Calculated properties

| Formula | Symmetry | Case | Functional | Remark | Result |
|---|---|---|---|---|---|
| K2Ag2GeS4 | Fddd | - | r2SCAN | - | D_calc 3.66 g/cc; energy above the convex hull of competing phases -15 meV per atom; atomization energy per atom 3.37 eV per atom |
| tetragonal MgGa2SnN4 | I-42m, no. 121 | neutral nitrogen vacancy (V_N), N-rich | r2SCAN | - | E_form 2.36 eV |
| orthorhombic ScReAl(001) | Imma, no. 74 | - | r2SCAN | - | surface energy γ 2.03 J/m2 |
| Mn2Fe21B6 | Fm-3m | (110) surface | r2SCAN | - | surface energy γ 2.54 J/m2 |
| Ga(NO2)(NO3)4 | C2 | - | G0W0 with the Bethe-Salpeter equation (from r2SCAN) | - | computed optical band gap (G0W0-BSE) 3.37 eV; lowest G₀W₀-BSE excitation energy at Q = 0 3.37 eV; computed Eb of the optical-gap exciton 2.88 eV |
| monoclinic Sr3GaAlP4(201) | C2, no. 5 | - | r2SCAN+rVV10 | - | surface energy γ 0.81 J/m2 |
| CaSc2O4 | Pnma | (302) surface | r2SCAN+rVV10 | - | surface energy γ 1.60 J/m2 |
| Y5Ge4 | Cmce | (001) surface | RPBE | - | DFT (RPBE) adsorption energy for N* -1.47 eV |
| monoclinic Tl2HfO3 | P21/m, no. 11 | - | r2SCAN+rVV10 | - | formation energy -2.21 eV per atom |
| MgPd2Ag | I4/mmm | neutral Pd vacancy, Pd-rich | PBEsol | - | E_form 1.31 eV |
| Au2Al2Sn | P63/mmc | neutral Al vacancy, Al-rich | r2SCAN | - | E_form 1.18 eV |
| tetragonal NaIrBi | P4/nmm, no. 129 | - | r2SCAN | - | D_calc 10.28 g/cc; energy above the convex hull of competing phases 178 meV per atom; atomization energy per atom 3.57 eV per atom; DOS(EF) 0.64 per eV per atom |
| Ba3HfTa4O15 | Pc | - | r2SCAN | - | formation energy -3.36 eV per atom |
| Fe8Al | I4/mmm | (211) surface | r2SCAN | - | surface energy γ 2.48 J/m2 |
| chalcopyrite MgGeAs2 | - | palladium at the germanium position (Pd_Ge) | the study of a defect (r2SCAN, against HSE06's band edges) | - | E_form (mid-gap Fermi level, growth conditions favoring the defect) 2.49 eV |
| perovskite YbCoO3 | - | - | r2SCAN | the magnetic order is undecided | net spin moment 0.20 Bohr magnetons per atom |